First-principles data

AlMg7Pt4 (#12), near pair
functional: CHGNet 0.3.0 (machine-learned potential)
pair interaction energy E_int (negative values indicate attraction): -0.009 eV

ClMo3S7Zr (#1), widely separated impurity pair
functional: HSE06+D3(BJ)
remark: doubtful: it includes the strain energy of another functional's geometry
pair interaction energy E_int (negative values indicate attraction): 1.835 eV

HHf3O8Sr3 (#79), widely separated impurity pair
functional: PBEsol
remark: doubtful: the cell's symmetry or starting geometry may have kept it from a lower structure
pair interaction energy E_int (negative values indicate attraction): -0.203 eV

Ir4LaMo11 (#1), widely separated impurity pair
functional: HSE12s
remark: doubtful: it includes the strain energy of another functional's geometry
pair interaction energy E_int (negative values indicate attraction): -0.954 eV

Sc4Cu4PO7 (Cm), close pair
functional: PBEsol
remark: doubtful: the cells may differ in a second way, such as a distortion that only some of them made, so their differences needn't come from the stated change
pair interaction energy E_int (negative values indicate attraction): -2.561 eV

Pd7SnTe8 (#156), near pair
functional: r2SCAN
remark: doubtful
pair interaction energy E_int (negative values indicate attraction): -0.219 eV

As2B5Cu10In5S18 (#1), near pair
functional: MACE-MPA-0 (machine-learned potential)
pair interaction energy E_int (negative values indicate attraction): -0.128 eV

NiSb7Te6 (#8), widely separated impurity pair
functional: LDA+U
remark: doubtful: it includes the strain energy of another functional's geometry
pair interaction energy E_int (negative values indicate attraction): -0.558 eV